DFT results

Crystal & System & Method & Remark & ¹⁷O quadrupole coupling constant (C_Q) [MHz] & Quadrupole asymmetry parameter η \\
\hline
InGaZnO₄ (amorphous) & O atom (neighbours Ga at 1.83 Å (which has 4 O), In at 2.12 Å (5 O), In at 2.15 Å (5 O); 4.0 Å from the defect) at an O vacancy holding one H (charge +1; as H on metal; the missing O was bonded to 3 In; nearest metals In at 2.0 Å, In at 2.1 Å, In at 2.3 Å, Zn at 3.1 Å and In at 3.1 Å) & HSE06 on r2SCAN geometries & such values missed their lab check; a learned potential made the glass & 5.37 & 0.59 \\